4H-SiC [P63mc], W(Si) center, 4H polytype, charge 0, spin 1, on the quasi-cubic site of Si, about C3v symmetry, nucleus: W with 4 C at 2.02 to 2.07 Å, part of the defect and with the most spin
functional: HSE
remark: transition-metal guests' couplings missed their lab check; much of the isotropic part may be the PAW potential's error; the PAW potential made test molecules' isotropic parts too large; the orbital term is left out, and may be large; the isotropic part lacks core polarization; in a test radical the isotropic part was over 25% off the all-electron value
A_iso(¹⁸³W): -91.8 MHz